Simulation summary

[r2SCAN+rVV10] bare W(110), reaction HfCp2Me2 → C12H15Hf* + H* (by C-H scission; HfCp2Me2 = bis(cyclopentadienyl)dimethylhafnium), 1.13 nm² cell: Bader charge of the reacting W atom at the transition state = 0.37 e, Bader charge of the reacting C atom at the transition state = -0.57 e, Bader charge of the reacting H atom at the transition state = -0.15 e